Simulation summary

* CaNb₂O₆ [Pbcn, No. 60], (010)-oriented surface, outermost layer 2 O, subsurface 2 O and 2 O: r2SCAN surface energy per unit area 0.94 J m⁻²
* BeGeN2 [I-42d], (110) surface, ending in BeGeN2 over BeGeN2, from the bulk band edges: r2SCAN conduction band minimum below the vacuum level 2.76 eV
* Li4WO5 [P-1], Mg on Li's site, site 1a at 0 0 0: HSE06 (remark: further charges may be stable) E(+/0) - E_VBM 4.38 eV, E_CBM - E(+/0) 0.68 eV
* MnZr(BO₃)₂ [R-3, No. 148], (10-14)-oriented surface, outermost layer O, subsurface O and MnZrB₂O₂, from the bulk band edges: HSE06 ionization potential 7.27 eV
* Au₂(SeO₃)₂(SeO₄) [Cmc2₁, No. 36]: r2SCAN+rVV10 mean atomic volume 14.5 Å³/atom
* B2 MnNi [Pm-3m, No. 221], (111)-oriented surface, outermost layer a half-occupied layer of Ni, subsurface Mn: r2SCAN Δz of surface Ni (positive away from the slab center) -0.30 Å
* C-type Sc₂O₃, F_O–Zr_Sc center: r2SCAN E(2+/+) - E_VBM 3.91 eV, E(+/0) - E_VBM 4.00 eV, E(0/−) - E_VBM 4.61 eV, E(−/2−) - E_VBM 4.72 eV
* alpha-Bi2O3 [P21/c], C on O's site, site 4e at 0.28 0.2 0.21: DD-RSH-CAM (remark: further charges may be stable) E(4+/3+) - E_VBM 1.70 eV, E_CBM - E(4+/3+) 2.19 eV, E(3+/2+) - E_VBM 2.01 eV, E_CBM - E(3+/2+) 1.88 eV, E(2+/2−) - E_VBM 2.34 eV, E_CBM - E(2+/2−) 1.55 eV